PbCl2-type CaF2(001), 7.0 Å film; PET-MAD-S 1.6 (machine-learned potential); surface energy σ: 0.62 J/m²; vs experiment: CaF2 (Fm-3m): surface energy = 0.45 J/m² (experimental)
MgZnO2(11-20) (R3m), 4.8 Å film; GGA-PBE (remark: doubtful: it includes the strain energy of another functional's geometry); surface energy σ: 1.21 J/m²
C54 TiSi2 (Fddd), (100) surface, 4.8 Å film; GGA-PBEsol; surface energy σ: 2.23 J/m²
HfGeN2O(010) (Cc), 12.5 Å film; GGA-PBE; surface energy σ: 1.35 J/m²
MoP(11-20) (P-6m2), 8.0 Å film; GGA-PBEsol (remark: doubtful: it includes the strain energy of another functional's geometry); surface energy σ: 2.77 J/m²
corundum-type In2O3(0001) (R-3c), 14.6 Å film; GGA-PBEsol; surface energy σ: 1.21 J/m²
Ni2GeSi(010) (Pmn21), 16.0 Å film; GGA-PBE; surface energy σ: 1.64 J/m²
hexagonal close-packed Mn(0001), 16.1 Å film; MEAM (force field); surface energy σ: 1.35 J/m²
MgHgSe2 (P3m1), (11-20) surface, 8.5 Å film; LDA; surface energy σ: 0.38 J/m²
BaPbSn2O6(100) (I-42m), 8.8 Å film; PET-OMat-S (machine-learned potential); surface energy σ: 0.91 J/m²
Ta3CN2(010) (Amm2), 4.6 Å film; PET-OMAD-S (machine-learned potential); surface energy σ: 3.09 J/m²
CdZn3S4(11-20) (P3m1), 5.9 Å film; GGA-PBE; surface energy σ: 0.37 J/m²
rutile TiO2 (P42/mnm), (100) surface, 6.9 Å film; rSCAN (remark: doubtful: it includes the strain energy of another functional's geometry); surface energy σ: 1.04 J/m²; vs experiment: TiO2 (rutile, P42/mnm): mean surface energy = 2.2 J/m² (surface enthalpy)
Ge3C (P3m1), (11-20) surface, 5.4 Å film; PET-OMAD-S (machine-learned potential); surface energy σ: 0.70 J/m²
Zn3SSe2(100) (Cmc21), 5.9 Å film; PET-OMAD-S+D3(BJ) (machine-learned potential); surface energy σ: 0.66 J/m²
WMoSi4 (C2/m), (100) surface, 11.7 Å film; RPBE (remark: doubtful: it includes the strain energy of another functional's geometry); surface energy σ: 2.41 J/m²